Q: What does r²SCAN give for Tl2Cr3Te6 (space group C2/m)?
A: The G-modulus is 15 GPa and the Young's modulus of elasticity is 39 GPa.

Q: What does r2SCAN+rVV10 give for CsCl-type YRh?
A: The G-modulus is 36 GPa and the Young's modulus of elasticity is 99 GPa.

Task: estimate the r²SCAN result for FeNiAl$_{5}$ intermetallic (space group Cmcm, orthorhombic).
Answer: G-modulus 89 GPa and Young's modulus of elasticity 219 GPa

Q: What does r2SCAN+rVV10 give for In2AsP (space group P-4m2)?
A: The G-modulus is 31 GPa and the Young's modulus of elasticity is 80 GPa.